DFT results

cubic ScRu₂ (Fd3̄m)
functional: DFT-r2SCAN
density: 8.46 g/cm3
energy relative to competing phases: 45 meV/atom
atomization energy per atom: 5.90 eV per atom
density of states at the Fermi level: 0.80 per eV per atom

orthorhombic Cs₂NdCl₅ (001) (Pnma)
functional: r²SCAN+rVV10
specific surface energy: 0.2 J/m2

monoclinic Hf(CN₂)₂ (111̄) (C2/c)
functional: DFT-r2SCAN
ionization potential: 6.7 eV

tetragonal Tm₂CuAl (110) (P4/mmm)
functional: DFT-r2SCAN
specific surface energy: 1.3 J/m2

orthorhombic TiPt₂ (Immm)
functional: DFT-r2SCAN
atomic volume: 15 A^3/atom

hexagonal YPt (P6₃/mmc)
functional: DFT-PBEsol
density: 10.31 g/cm3
energy relative to competing phases: 72 meV/atom
density of states at the Fermi level: 0.43 per eV per atom

orthorhombic PbPa₂O₆ (Immm)
functional: DD-r²SCANH with spin-orbit coupling
offset of the lowest direct gap above the band gap computed with DD-r²SCANH: 0.11 eV

Ca4TeS3 (C2/m)
functional: DFT-HSE06
calculated minimum vertical gap between the valence and conduction bands: 2.72 eV
calculated electronic band gap E_g with SOC included: 2.33 eV